{"formula": "KBaPdAs", "sg": "Pnma, orthorhombic", "xc": "r²SCAN", "density [g/cm³]": 5.27, "energy above competing phases [meV/atom]": 9, "cohesive energy [eV/atom]": 3.28}
{"formula": "TlSrI3", "sg": "Cmcm, orthorhombic", "xc": "GGA-PBE", "formation energy [eV per atom]": -1.30}